Simulation summary

With r²SCAN+U, we obtain for orthorhombic Ni4Nb2O9(100) [#60] (Ni2O2-terminated, with O beneath, from the bulk band edges) an E_vac − E_VBM of 6.0 eV.
With r2SCAN, we obtain for a random solid solution of BaZr0.25Nb0.75O3 [#221] a volume per atom of 14 Å³ per atom.
Calculations on Cu on Sn's site in CuAlSnSe4 [I-4] with HSE06 (remark: further charges may be stable) yield a charge-state transition level (-1/0) referenced to the VBM of 0.41 eV, a charge-state transition level (-1/0) under the CBM of 1.18 eV, a charge-state transition level (-2/-1) referenced to the VBM of 0.95 eV and a charge-state transition level (-2/-1) under the CBM of 0.64 eV.
With HSE06, we obtain for Cl substituting for O (ClO) in titanite-type CaGe2O5 [#15] (crystallographic site 8f, atomic coordinates (0.19, 0.44, 0.93)) a charge-state transition level (-1/+1) referenced to the VBM of 4.00 eV and a charge-state transition level (-1/+1) under the CBM of 0.62 eV.
With r2SCAN, we obtain for Cu3VTe3S(02-21) [#160] (Cu-terminated, with 2 Cu beneath) an electron work function of 5.5 eV.
Calculations on AgSbTeO6(10-12) [#163] (terminated by 2 O, with 2 O and SbTe beneath, from the bulk band edges) with HSE06 yield an E_vac − E_VBM of 7.7 eV.
Calculations on the Si self-interstitial (Si_{i}) in Hf3SiO8 [#121] with r²SCAN with HSE06 band edges yield a number of unpaired electrons in the +4 charge state of 0.00, a number of unpaired electrons in the +2 charge state of 0.00, a number of unpaired electrons in the 0 charge state of 0.00, a number of unpaired electrons in the -1 charge state of 1, a number of unpaired electrons in the -2 charge state of 0.00 and a number of unpaired electrons in the -3 charge state of 1.
With r²SCAN with HSE06 band edges, we obtain for Ni on Zn's site in HgZnS2 [P-4m2] (in the growth that favours it most) (remark: further charges may be stable) a ΔE_f(q = +2) with the Fermi energy at the VBM of 0.83 eV, a ΔE_f(q = +1) with the Fermi energy at the VBM of 0.04 eV, a ΔE_f(q = 0) with the Fermi energy at the VBM of 0.37 eV, a ΔE_f(q = -1) with the Fermi energy at the VBM of 2.03 eV and a ΔE_f(q = -2) with the Fermi energy at the VBM of 4.39 eV.
With r²SCAN with HSE06 band edges, we obtain for the Y self-interstitial (Y_{i}) in Y3Cu3Sb4 [#220] a charge-state transition level (+2/+3) referenced to the VBM of 0.41 eV and a charge-state transition level (+2/+3) under the CBM of 0.21 eV.
With HSE06, we obtain for interstitial Cu in B-Ta2O5 [C2/c] (remark: further charges may be stable) a charge-state transition level (+2/+3) referenced to the VBM of 0.85 eV, a charge-state transition level (+2/+3) under the CBM of 3.85 eV, a charge-state transition level (+1/+2) referenced to the VBM of 2.56 eV, a charge-state transition level (+1/+2) under the CBM of 2.14 eV, a charge-state transition level (0/+1) referenced to the VBM of 4.67 eV and a charge-state transition level (0/+1) under the CBM of 0.03 eV.
With r²SCAN+rVV10, we obtain for BaGa2Se4(010) [#66] (terminated by half a plane of Ba, with Se beneath) an outward shift δz of outer Ba atoms with respect to mid-slab of -0.51 Å.
Calculations on vanadium substituting for Bi in tetragonal bismuthyl chloride with HSE06 (remark: further charges may be stable) yield a charge-state transition level (+1/+2) referenced to the VBM of 0.93 eV, a charge-state transition level (+1/+2) under the CBM of 2.65 eV, a charge-state transition level (0/+1) referenced to the VBM of 1.40 eV, a charge-state transition level (0/+1) under the CBM of 2.18 eV, a charge-state transition level (-1/0) referenced to the VBM of 3.10 eV and a charge-state transition level (-1/0) under the CBM of 0.48 eV.
With r²SCAN with HSE06 band edges, we obtain for Ti substituting for Ta (Ti_{Ta}) in TaVO5 [#14] (4e Wyckoff site, (x, y, z) = (0.44, 0.75, 0.8)) a number of unpaired electrons in the +3 charge state of 0.00, a number of unpaired electrons in the +1 charge state of 0.00 and a number of unpaired electrons in the -1 charge state of 0.00.
With r2SCAN, we obtain for LaIrGe2(001) [#63] (LaIrGe2-terminated, with LaIrGe2 beneath) a surface energy per unit area of 1.1 J/m^2.
With r²SCAN with HSE06 band edges, we obtain for K on Cs's site in CsBF4 [Pnma] (in the growth that favours it most) a ΔE_f(q = 0) with the Fermi energy at the VBM of 0.22 eV and a ΔE_f(q = -1) with the Fermi energy at the VBM of 10.88 eV.
With r2SCAN, we obtain for Rh8Zn5B4(010) [#65] (terminated by half a plane of Zn, with 2 Rh beneath) a surface energy per unit area of 1.8 J/m^2.
With r2SCAN, we obtain for ScRuGa(101) [#74] (terminated by half a plane of Ga, with Sc beneath) a surface energy per unit area of 1.6 J/m^2.
Calculations on the (10-10) surface of ScMgAu2Si2 [P-6m2] (ending in Mg (out of ScMg) over 2 Au) with r2SCAN yield an electron work function of 3.4 eV.
With r2SCAN, we obtain for La6WO12(0001) [#148] (terminated by 3 O, with 3 O and 3 La beneath, from the bulk band edges) an E_vac − E_VBM of 5.8 eV.
Calculations on a random solid solution of CaRu0.25Rh0.75O3 [#62] with r2SCAN yield an average sphere-integrated spin moment magnitude per Rh atom of 0.40 μB, an average sphere-integrated spin moment magnitude per Ru atom of 1.42 μB and an average sphere-integrated spin moment magnitude per O atom of 0.13 μB.
With HSE06, we obtain for NiCoCr4S8(110) [#216] (NiCoCr2S4-terminated, with 2 S beneath, from the bulk band edges) an E_vac − E_VBM of 6.4 eV.
Calculations on interstitial Ru (Ru_{i}) diffusion in zinc-blende ZnS (q = +2) with r2SCAN (remark: If the spin changes on the way, to 2 unpaired electrons, the barrier in r2SCAN in the smaller cell could be as low as 1.80 eV; If the spin changes on the way, to 4 unpaired electrons, the barrier in r2SCAN could be as low as 1.71 eV; If the spin changes on the way, to 4 unpaired electrons, the barrier in HSE06 could be as low as 1.87 eV; this method missed its lab check) yield an activation energy for 3D migration of 2.13 eV.
With r2SCAN, we obtain for PbZr3O7(001) [#11] (O-terminated, with O and Zr beneath) an outward shift δz of outer O atoms with respect to mid-slab of -0.39 Å.
Calculations on a neutral vacancy on the H sublattice (VH) in NH4BPO4F [#198] (4a site (0.2, 0.2, 0.2), H-rich conditions) with r2SCAN yield a defect formation energy without geometry optimisation of 3.45 eV and a total moment difference (final − initial) of 1 μB.
Calculations on a vacancy on the O sublattice (VO) in DyMoO4Cl [#12] (4i site at (0.46, 0, 0.2)) with r²SCAN with HSE06 band edges (remark: further charges may be stable) yield a number of unpaired electrons in the +2 charge state of 0.00, a number of unpaired electrons in the +1 charge state of 1 and a number of unpaired electrons in the 0 charge state of 0.00.
Calculations on N substituting for Se (NSe) in Sr5SeS4 [#12] with r²SCAN+rVV10 with HSE06 band edges yield a number of unpaired electrons in the +1 charge state of 2, a number of unpaired electrons in the 0 charge state of 1 and a number of unpaired electrons in the -1 charge state of 0.00.
Calculations on BaAuSbTe3(11-1) [#11] (Te-terminated, with Ba beneath, from the bulk band edges) with r²SCAN+rVV10 yield an E_vac − E_VBM of 4.0 eV.
Calculations on Mg substituting for Al (MgAl) in CdAl4As4Se [#160] (Wyckoff position 3a (0, 0, 0.59)) with HSE06 (remark: further charges may be stable) yield a charge-state transition level (-1/0) referenced to the VBM of 0.09 eV and a charge-state transition level (-1/0) under the CBM of 2.15 eV.
Calculations on the Ti self-interstitial (Ti_{i}) in TiSn2O4 [#135] with HSE06 yield a charge-state transition level (+3/+4) referenced to the VBM of 1.19 eV and a charge-state transition level (+3/+4) under the CBM of 0.77 eV.
Calculations on a vacancy on the Hg sublattice (VHg) in Cu2HgSnTe2Se2 [#5] (in the growth limit that most favours this defect) with r²SCAN+rVV10 with HSE06 band edges yield a ΔE_f(q = 0) with the Fermi energy at the VBM of 1.14 eV, a ΔE_f(q = -1) with the Fermi energy at the VBM of 1.19 eV and a ΔE_f(q = -2) with the Fermi energy at the VBM of 1.36 eV.
With r2SCAN, we obtain for CuIrSiS4(101) [#74] (Si-terminated, with Cu beneath, from the bulk band edges) an E_vac − E_VBM of 5.3 eV.
With HSE06, we obtain for the Hf–vacancy complex (HfY–VO) in cubic yttrium(III) oxide a pairing energy for (Hf_{Y}-V_{O})[+3] formed from Hf_{Y}[+1] + V_{O}[+2] (positive if bound) of -0.45 eV, a pairing energy for (Hf_{Y}-V_{O})[+2] formed from Hf_{Y}[+1] + V_{O}[+1] (positive if bound) of -0.29 eV, a pairing energy for (Hf_{Y}-V_{O})[+1] formed from Hf_{Y}[+1] + V_{O}[0] (positive if bound) of 0.11 eV, a pairing energy for (Hf_{Y}-V_{O})[0] formed from Hf_{Y}[0] + V_{O}[0] (positive if bound) of 0.24 eV, a pairing energy for (Hf_{Y}-V_{O})[-1] formed from Hf_{Y}[0] + V_{O}[-1] (positive if bound) of 0.29 eV and a pairing energy for (Hf_{Y}-V_{O})[-2] formed from Hf_{Y}[-1] + V_{O}[-1] (positive if bound) of 0.19 eV.